Simulation summary

[DFT-PBEsol] chlorine substituted on the Cu sublattice at the symmetric (112)[1-10] tilt grain boundary in θ-CuAl2, 1.21 solute atoms/nm² (remark: not checked against measurements; may include another fault beside the boundary; a lower structure may exist): minimum E_seg with respect to an equivalent bulk CuAl2 site (negative if bound) = -1.55 eV